Calculated properties

Q: What does ωB97M-V/SMD//B3LYP-D4 give for the cleavage of the Si–Ge bond by aqueous HF$_{2}$⁻ in the Si(OH)F$_{2}$-GeH$_{3}$ cluster model of SiGe (3 further explicit waters, etchant at 1 mol/L, an alternative to the lowest path found, associative path) (remark: this method missed its lab check; ωB97M-V's barriers for Ge and SiGe are far above those from measured etch rates)?
A: The effective activation Gibbs energy at 25 °C (maximum rise above the lowest preceding minimum, reactants included) is 50.5 kJ mol⁻¹.

Task: estimate the HSE06 result for Re on Si's site in alpha-quartz SiO2 [P3221] (charge 0, spin 1/2, about C2 symmetry, nucleus: O with 2 Si at 1.61 Å, 4.25 Å from the atom with the most spin, mean of 2 alike).
Answer: ¹⁷O principal hyperfine coupling constant (smallest in magnitude) -0.38 MHz, ¹⁷O principal hyperfine coupling constant (middle by magnitude) -0.38 MHz, ¹⁷O principal hyperfine coupling constant (largest in magnitude) -1.05 MHz and core spin-polarisation contribution to A$_{iso}$(¹⁷O) 0.06 MHz

Task: estimate the HSE06 + transition-state theory with r2SCAN prefactors result for H_i in a-In-Sn-Zn-O (In:Sn:Zn = 4:1:1) (150-atom sample no. 1) (remark: a learned potential made the glass; the activation energy is too high, to judge by measurements on In-Ga-Zn oxides).
Answer: log₁₀(D / cm² s⁻¹) in charge state +1 at 100 °C -16.1, log₁₀(D / cm² s⁻¹) in charge state +1 at 200 °C -12.9, log₁₀(D / cm² s⁻¹) in charge state +1 at 300 °C -10.9 and log₁₀(D / cm² s⁻¹) in charge state +1 at 400 °C -9.5

Task: estimate the r2SCAN ΔSCF on r2SCAN+rVV10 geometries result for a surface Co atom (bonded to 9 Co, and to N of the adsorbate; 0.2 Å above the adsorbate-free surface's top heavy atom) beside intact adsorbed HNMe2 on pristine cobalt (0001) substrate (coverage 1.19 per nm²) (remark: its lab check passed, but had no case like this; its calibration, in a metal, may not carry over; about the mean of a spin-split line).
Answer: binding energy of the Co 2p3/2 photoemission line (zero at the Fermi level, calibrated using one measured line) 778.34 eV

Q: What does HSE06 on r2SCAN geometries give for an O atom (bonded to 3 In and 1 Zn at 1.94 to 2.57 Å) in a-In–Ga–Zn–O with cation ratio In:Ga:Zn = 5:1:3 (defect-free, quenched sample 5) (remark: such values missed their lab check; a learned potential made the glass; the sign means little, as η is near 1)?
A: The ¹⁷O quadrupolar coupling constant C_Q is -2.18 MHz.

Task: estimate the PBEsol result for the solute Mg on the (111) surface of Cu [Fm-3m] (unreconstructed, with the B step (close-packed, with a triangular microfacet), on the vicinal (332) surface with terraces 11.7 Å wide, one Mg per 7.6 Å of step, with Mg in place of a step-edge Cu atom) (remark: converged only to about 0.04 eV).
Answer: WF shift vs. the pristine surface -0.22 eV

Task: estimate the r2SCAN with a full core hole result for an O atom (neighbours Ga at 1.88 Å (which has 4 O), Ga at 1.98 Å (4 O), In at 2.04 Å (5 O)) in InGaZnO$_{4}$ in a low-density amorphous state at 5.53 g/cm³ (defect-free, quenched sample 6, 1 eV broadening, energy scale calibrated to ZnO's measured peak) (remark: not checked against measurements; a learned potential made the glass).
Answer: O K-edge XAS peak cross-section (1st of 3 peaks) 1.06 Mb, σ$_{abs}$ at O K-edge peak 2 of 3 0.84 Mb and absolute height of the 3rd of 3 oxygen K-edge absorption peaks 0.44 Mb

Task: estimate the rev-vdW-DF2 result for SiCl$_{4}$ on Si-terminated C54 TiSi$_{2}$(111) with 8.8 preadsorbed Br atoms per nm² (1.36 nm² cell) (remark: the surface itself rearranges; the layer has a lower arrangement that the search missed; may include a further rebuilding of the surface; the layer is metastable).
Answer: r$_{max}$(Cl–Si), adsorbate-internal bonds 2.04 Å

Q: What does G0W0@ωB97X-D3(BJ)//ωB97X-D3(BJ) give for gaseous HfCl2(NMe2) (name: dichloro(dimethylamido)hafnium) (remark: not checked against measurements)?
A: The E$_{B}$ of occupied level 7 (numbered from the HOMO, degenerate levels grouped) is 12.5 eV, the E$_{B}$ of occupied level 8 (numbered from the HOMO, degenerate levels grouped) is 13.3 eV, the E$_{B}$ of occupied level 9 (numbered from the HOMO, degenerate levels grouped) is 13.7 eV, the E$_{B}$ of occupied level 10 (numbered from the HOMO, degenerate levels grouped) is 14.5 eV, the E$_{B}$ of occupied level 11 (numbered from the HOMO, degenerate levels grouped) is 15.7 eV and the E$_{B}$ of occupied level 12 (numbered from the HOMO, degenerate levels grouped) is 16.0 eV.

Task: estimate the PBEsol with a finer k-mesh on r2SCAN+rVV10 geometries result for a short-circuited TiN(111)/Al$_{0.67}$Sc$_{0.33}$N(0001)/TiN(111) capacitor with a wurtzite film and Ti-terminated electrodes (8 cation planes thick, ordered alloy with zigzag chains of the rarer cation, rock-salt TiN strained to fit the film, abrupt single-domain model, polarized from bottom to top, with one N vacancy in the layer of cation plane 2 from the bottom, one per 55 Å², neutral cell) (remark: not checked against measurements; the electrode is strained by up to 5.6%).
Answer: VFE (uncorrected, relative to N$_{2}$ at 0 K) 4.48 eV

Q: What does PBE0-D3(BJ)/SMD//B3LYP-D4 give for the aqueous-phase reaction of HF$_{2}$⁻ with SiH$_{2}$(SiH$_{3}$)-SiH$_{3}$ (Si cluster model) that breaks the Si-Si bond (6 further explicit waters, etchant at 1 mol/L, associative path) (remark: this method missed its lab check; in ωB97M-V/SMD it lies below a neighboring minimum, so is no barrier from that side)?
A: The ΔG‡ of TS4 measured from the separated reactants at 25 °C (step with 2 H transfers) is 105.0 kJ mol⁻¹.

Task: estimate the r²SCAN result for Pt grain-boundary diffusion in the (10$\bar{1}$2)[1$\bar{2}$10] symmetric tilt GB of HCP Ru (remark: this method missed its lab check).
Answer: segregation energy relative to the most stable site in bulk Ru (negative = favourable) -0.18 eV